Computed values

NiTiTeO6 in P42nm; r2SCAN+U; stabilization energy of the best altermagnetic state over the best non-altermagnetic state: -5.3 meV per magnetic atom